Calculated properties

- the reaction SiH3Cl* → SiH3* + Cl* on Si-terminated C54-TiSi2(111) precovered with 1.7 C6H6 per nm², 1.82 nm² cell: harmonic transition-state theory on r2SCAN+rVV10//rev-vdW-DF2 (remark: the same calculation in rev-vdW-DF2 missed its lab check on clean surfaces' barriers; only an estimate, as no saddle converged) log10 of the reverse rate coefficient in s⁻¹ per surface site at 300 °C, for unit coverages of the reacting species 8.6, log10 of the reactive sticking probability at 300 °C, assuming no blocking by the layer -1.0
- reaction Ni(tmeda)Cl2* + Si* → Ni(tmeda)Cl* + SiCl* on Ni/Si-terminated NiSi(010) (axes b < a < c), tmeda: tetramethylethylenediamine: harmonic transition-state theory on optB88-vdW//rev-vdW-DF2 (remark: the same calculation in rev-vdW-DF2 missed its lab check on barriers; only an estimate, as no saddle converged; further bonds break past the saddle) log10 of the reverse rate coefficient in s⁻¹ per surface site at 300 °C, for unit coverages of the reacting species 4.7
- SiH4(ads) → SiH3(ads) + H(ads) on Me-amd-precovered (2.5 nm⁻²) Rh(111), 1.57 nm² cell, Me-amd: N,N'-dimethylacetamidinate: harmonic transition-state theory on RPBE//rev-vdW-DF2 (remark: a bond is so stretched that an adsorbate may be little more than its pieces; the path may rise further; only an estimate, as no saddle converged) log10 of the reverse rate coefficient in s⁻¹ per surface site at 300 °C, for unit coverages of the reacting species -7.6
- reaction Al(C2H5)(MeCp)* → Al(C2H5)* + (MeCp)* on Al-terminated D023-ZrAl3(110): harmonic transition-state theory on r2SCAN+rVV10//rev-vdW-DF2 (remark: the same calculation in rev-vdW-DF2 missed its lab check on barriers; no saddle, as the path falls straight to the products) log10 of the reverse rate coefficient in s⁻¹ per surface site at 300 °C, for unit coverages of the reacting species 9.4
- elementary step Al(CH3)3* ⟶ Al(CH3)2* + CH3* on Al3Ta(110) (Al termination) precovered with 8.6 CH3O/nm², 1.4 nm² surface supercell: harmonic transition-state theory on rev-vdW-DF2 (remark: this method missed its lab check on clean surfaces' barriers; the surface itself rearranges; the layer rearranges into a higher form than its reference, and a lower one may exist; an adsorbed state may be short-lived; the layer has a lower arrangement that the search missed; the saddle has no imaginary mode on a rigid slab; getting through the layer probably has a higher barrier) log10 of the reverse rate coefficient in s⁻¹ per surface site at 300 °C, for unit coverages of the reacting species -5.7
- reaction SiH3CH3* → CH3* + SiH3* on Si-terminated TaSi2(10-12) precovered with 7.9 CH3 per nm², 1.53 nm² surface supercell: harmonic transition-state theory on r2SCAN+rVV10//rev-vdW-DF2 (remark: the same calculation in rev-vdW-DF2 missed its lab check on clean surfaces' barriers; the surface itself rearranges; the layer rearranges into a higher form than its reference, and a lower one may exist; the layer has a lower arrangement that the search missed; the barrier may be too high, as the path starts above the reactants' lowest state; counts from the reactant's rearranged layer; the top may be too high, as its layer is in a higher form than the reactant's; further bonds break past the saddle) log10 of the reverse rate coefficient in s⁻¹ per surface site at 300 °C, for unit coverages of the reacting species -6.2
- reaction NiCl2* → NiCl* + Cl* on Ni-terminated δ-Ni2Si(100) (axes b < a < c) precovered with 3.8 N(CH3)2 per nm², 1.05 nm² surface supercell: harmonic transition-state theory on RPBE//rev-vdW-DF2 (remark: the layer rearranges into a higher form than its reference, and a lower one may exist; the surface itself rearranges) log10 of the reverse rate coefficient in s⁻¹ per surface site at 300 °C, for unit coverages of the reacting species 7.8
- the reaction Mo(CH2CHCH2)Cp(CO)2* + O* → Mo(CH2CHCH2)Cp(CO)* + CO2* on Mo(111): harmonic transition-state theory on RPBE//rev-vdW-DF2 (remark: an adsorbate's ring lies on the surface, and has nearly left its metal; the barrier may be far too high, as the path may not begin at the reactant's lowest pose; only an estimate, as no saddle converged) log10 of the reverse rate coefficient in s⁻¹ per surface site at 300 °C, for unit coverages of the reacting species -0.5
- reaction dmap* → CH3N(CH3)CH2C(CH3)O* + H* on Al/Ni-terminated NiAl(110) precovered with 2.4 dmap per nm², 1.64 nm² cell, dmap: 1-dimethylamino-2-propoxide: harmonic transition-state theory on rev-vdW-DF2 (remark: this method missed its lab check on clean surfaces' barriers; the layer rearranges into a lower form than its reference; the layer has a lower arrangement that the search missed; the layer rearranges into a higher form than its reference, and a lower one may exist) log10 of the reverse rate coefficient in s⁻¹ per surface site at 300 °C, for unit coverages of the reacting species 3.4
- N2O* → NO* + N* on acac-precovered Ir(111) (3.1 acac/nm²), 1.61 nm² cell, acac: acetylacetonate: harmonic transition-state theory on RPBE//rev-vdW-DF2 (remark: the layer rearranges into a lower form than its reference; the layer has a lower arrangement that the search missed; the barrier may be far too high, as the path may not begin at the reactant's lowest pose; the search may have missed a lower arrangement of the layer) log10 of the reverse rate coefficient in s⁻¹ per surface site at 300 °C, for unit coverages of the reacting species 1.0
- reaction Al(EtCp)(CH3)2* → Al(CH3)2* + (EtCp)* on Al/Ru-terminated RuAl(110): harmonic transition-state theory on r2SCAN+rVV10//rev-vdW-DF2 (remark: the same calculation in rev-vdW-DF2 missed its lab check on barriers; the slab's lower magnetic state isn't used; further bonds break past the saddle) log10 of the reverse rate coefficient in s⁻¹ per surface site at 300 °C, for unit coverages of the reacting species 7.2, log10 of the reaction probability per incident gas molecule at 300 °C 0.0
- MoF3* dissociation to MoF2* + F* over the hexagonal MoSi2(10-11) surface with Si termination: harmonic transition-state theory on r2SCAN+rVV10//rev-vdW-DF2 (remark: the same calculation in rev-vdW-DF2 missed its lab check on barriers; the saddle has no imaginary mode on a rigid slab; the path may not begin at the reactant's pose) log10 of the reverse rate coefficient in s⁻¹ per surface site at 300 °C, for unit coverages of the reacting species 7.2
- Al(CH3)2* dissociation into Al(CH3)* and CH3* on Pt(111): harmonic transition-state theory on rev-vdW-DF2 (remark: this method missed its lab check on barriers; no saddle, as the path falls straight to the products; a reactant or product has no intact minimum) log10 of the reverse rate coefficient in s⁻¹ per surface site at 300 °C, for unit coverages of the reacting species 8.1
- decomposition of adsorbed Ti(C6H6)2 to adsorbed Ti(C6H6) and adsorbed C6H6 on Si/Ti-terminated Ti5Si3(0001): harmonic transition-state theory on r2SCAN+rVV10//rev-vdW-DF2 (remark: the same calculation in rev-vdW-DF2 missed its lab check on barriers; run without spin, with rev-vdW-DF2's change with spin added; the program warned about an electronic state) log10 of the reverse rate coefficient in s⁻¹ per surface site at 300 °C, for unit coverages of the reacting species -7.7
- the reaction [CH3][N]1[Si]2[N]([CH3])[C]12[CH3]* → cyclo[C(CH3)N(CH3)SiN(CH3)]* on Ru(10-11): harmonic transition-state theory on optB88-vdW//rev-vdW-DF2 (remark: the same calculation in rev-vdW-DF2 missed its lab check on barriers; further bonds break past the saddle) decadic logarithm of the backward rate coefficient in s⁻¹ at 300 °C 11.6
- reaction Si2H6* → 2 SiH3* on Si-terminated IrSi(011) (axes b < a < c) precovered with 7.6 Si per nm², 1.57 nm² surface supercell: harmonic transition-state theory on RPBE//rev-vdW-DF2 log10 of the reverse rate coefficient in s⁻¹ per surface site at 300 °C, for unit coverages of the reacting species -3.1, log10 of the reaction probability per incident gas molecule at 300 °C -12.4
- elementary step SiH3CH3* ⟶ CH3* + SiH3* on CoSi2(111) (Si termination) precovered with 6.3 CH2CHCH2/nm², 1.12 nm² surface supercell: harmonic transition-state theory on rev-vdW-DF2 (remark: this method missed its lab check on clean surfaces' barriers; the surface itself rearranges; the layer rearranges into a higher form than its reference, and a lower one may exist; the barrier may be too high, as the path starts above the reactants' lowest state; a structure isn't fully relaxed; the search may have missed a lower arrangement of the layer; the barrier may be too low, as DFT didn't follow the whole path) log10 of the reverse rate coefficient in s⁻¹ per surface site at 300 °C, for unit coverages of the reacting species -5.4
- SiBr2(CH3)2* dissociation into SiBr2CH3* and CH3* on W(110): harmonic transition-state theory on RPBE//rev-vdW-DF2 (remark: the path may rise further; only an estimate, as no saddle converged; further bonds break past the saddle) log10 of the reverse rate coefficient in s⁻¹ per surface site at 300 °C, for unit coverages of the reacting species -4.6, log10 of the reaction probability per incident gas molecule at 300 °C -12.7
- reaction SiF* → F* + Si* on Si-terminated tetragonal WSi2(112) precovered with 12.1 O per nm², 1.24 nm² surface supercell: harmonic transition-state theory on RPBE//rev-vdW-DF2 (remark: the surface itself rearranges; the layer rearranges into a higher form than its reference, and a lower one may exist; may include a further rebuilding of the surface) log10 of the reverse rate coefficient in s⁻¹ per surface site at 300 °C, for unit coverages of the reacting species 4.5
- the reaction Si2H6* → 2 SiH3* on Co/Si-terminated CoSi(100) precovered with 1.9 (EtCp) per nm², 1.56 nm² cell: harmonic transition-state theory on rev-vdW-DF2 (remark: this method missed its lab check on clean surfaces' barriers; the barrier may be too high, as the path starts above the reactants' lowest state; a lower path, on which other bonds change too, may exist) log10 of the reverse rate coefficient in s⁻¹ per surface site at 300 °C, for unit coverages of the reacting species -1.5, log10 of the reactive sticking probability at 300 °C, assuming no blocking by the layer 0.0
- the reaction Mo(NH3)(PF3)* → Mo(NH2)(PF3)* + H* on Mo/N-terminated β-Mo2N(001): harmonic transition-state theory on rev-vdW-DF2 (remark: this method missed its lab check on barriers) log10 of the reverse rate coefficient in s⁻¹ per surface site at 300 °C, for unit coverages of the reacting species -3.5
- elementary step SiH3CH3* → CH3* + SiH3* over the Si termination of NbSi2(10-12) in the presence of preadsorbed iodine (5.2 atoms/nm²), 1.53 nm² surface supercell: harmonic transition-state theory on optB88-vdW//rev-vdW-DF2 (remark: the same calculation in rev-vdW-DF2 missed its lab check on clean surfaces' barriers; the layer rearranges into a higher form than its reference, and a lower one may exist; an adsorbed state may be short-lived; the surface itself rearranges; a lower path, on which other bonds change too, may exist) log10 of the reverse rate coefficient in s⁻¹ per surface site at 300 °C, for unit coverages of the reacting species -11.7
- reaction Al(CH3)3I* + Cu* → Al(CH3)2I* + Cu(CH3)* on Cu(111): harmonic transition-state theory on rev-vdW-DF2 (remark: this method missed its lab check on barriers; the path may rise further; only an estimate, as no saddle converged) log10 of the reverse rate coefficient in s⁻¹ per surface site at 300 °C, for unit coverages of the reacting species 2.5
- the reaction CCCC* → CCC* + C* on Al/Co-terminated CoAl(110): harmonic transition-state theory on RPBE//rev-vdW-DF2 (remark: the program warned about an electronic state) log10 of the reverse rate coefficient in s⁻¹ per surface site at 300 °C, for unit coverages of the reacting species -0.9
- hydrogen transfer from SiH3Br* to the Sc/Si-terminated ScSi(010) surface (c < a < b axis convention) to give SiH2Br* and H*: harmonic transition-state theory on r2SCAN+rVV10//rev-vdW-DF2 (remark: the same calculation in rev-vdW-DF2 missed its lab check on barriers; a bond is so stretched that an adsorbate may be little more than its pieces; it probably has a faster way to split; no saddle was found on the path) log10 of the reverse rate coefficient in s⁻¹ per surface site at 300 °C, for unit coverages of the reacting species 6.7
- O loss from MoOBr* to give MoBr* and O* on the Si-terminated (110) facet of Mo3Si already carrying 17.7 Si adatoms per nm², 1.35 nm² surface supercell: harmonic transition-state theory on RPBE//rev-vdW-DF2 (remark: the surface itself rearranges; an adsorbed state may be short-lived; the saddle has no imaginary mode on a rigid slab; the search may have missed a lower arrangement of the layer) log10 of the reverse rate coefficient in s⁻¹ per surface site at 300 °C, for unit coverages of the reacting species 0.3
- Al(N(CH3)2)2(C5H5)_ads → Al(N(CH3)2)2_ads + C5H5_ads on the Al-terminated Ni2Al3 (10-11) surface: harmonic transition-state theory on RPBE//rev-vdW-DF2 log10 of the reverse rate coefficient in s⁻¹ per surface site at 300 °C, for unit coverages of the reacting species 2.5, log10 of the reaction probability per incident gas molecule at 300 °C -3.1